Simulation summary

Calculations on PbIn4 (P-3m1) with HSE06 yield an average DOS within approximately ±0.2 eV of the Fermi level of 0.399 states/eV per atom.
Calculations on Pd5Co3 (P4/mmm) with LDA yield an average DOS within approximately ±0.2 eV of the Fermi level of 1.081 states/eV per atom, a spin polarization around the Fermi energy of -69.16 % and a largest atomic spin magnetic moment of 1.958 Bohr magnetons.